{"formula": "V₃As₂", "sg": "P4/m", "xc": "r2SCAN", "modulus of rigidity (G) [GPa]": 79.1, "Young's modulus [GPa]": 190, "Poisson's ratio": 0.20, "theoretical density [g/cm^3]": 6.67, "B [GPa]": 104, "universal elastic anisotropy index": 0.24}
{"formula": "AgCuScF₆", "sg": "C2/c", "xc": "r2SCAN", "modulus of rigidity (G) [GPa]": 13.8, "Young's modulus [GPa]": 37.5, "Poisson's ratio": 0.35, "theoretical density [g/cm^3]": 4.24, "B [GPa]": 36.8, "universal elastic anisotropy index": 1.3}
{"formula": "MnPt₄", "sg": "I4/m", "xc": "r2SCAN", "modulus of rigidity (G) [GPa]": 73.5, "Young's modulus [GPa]": 199, "Poisson's ratio": 0.35, "theoretical density [g/cm^3]": 18.4, "B [GPa]": 227, "universal elastic anisotropy index": 0.55}
{"formula": "Zr₂Pd₂Zn₃", "sg": "C2/m", "xc": "r2SCAN", "modulus of rigidity (G) [GPa]": 51.8, "Young's modulus [GPa]": 138, "Poisson's ratio": 0.33, "theoretical density [g/cm^3]": 8.37, "B [GPa]": 135, "universal elastic anisotropy index": 0.27}
{"formula": "Ca₂Ag₅Al₅", "sg": "Pmmm", "xc": "r2SCAN", "modulus of rigidity (G) [GPa]": 47.9, "Young's modulus [GPa]": 120, "Poisson's ratio": 0.25, "theoretical density [g/cm^3]": 5.39, "B [GPa]": 79.9, "universal elastic anisotropy index": 0.09}
{"formula": "Sr₂PtSi₂", "sg": "C2/m", "xc": "r2SCAN", "modulus of rigidity (G) [GPa]": 26.2, "Young's modulus [GPa]": 68.3, "Poisson's ratio": 0.30, "theoretical density [g/cm^3]": 5.81, "B [GPa]": 55.6, "universal elastic anisotropy index": 1.4}
{"formula": "Hf3TiN4", "sg": "R-3m", "xc": "r2SCAN", "modulus of rigidity (G) [GPa]": 175, "Young's modulus [GPa]": 434, "Poisson's ratio": 0.24, "theoretical density [g/cm^3]": 12, "B [GPa]": 277, "universal elastic anisotropy index": 0.31}
{"formula": "Ba₂N₂F", "sg": "C2/c", "xc": "r2SCAN", "modulus of rigidity (G) [GPa]": 20.7, "Young's modulus [GPa]": 53.6, "Poisson's ratio": 0.29, "theoretical density [g/cm^3]": 5.39, "B [GPa]": 42.0, "universal elastic anisotropy index": 0.33}